An O atom (bonded to 2 Ga and 1 Zn at 1.84 to 1.96 Å) in InGaZnO4 (amorphous, quench rate = 270 K/ps) (pristine, quenched model 2) was studied in HSE06 on r2SCAN geometries (remark: such values missed their lab check; a learned potential made the glass), where its ¹⁷O quadrupolar coupling constant C_Q equals 4.95 MHz.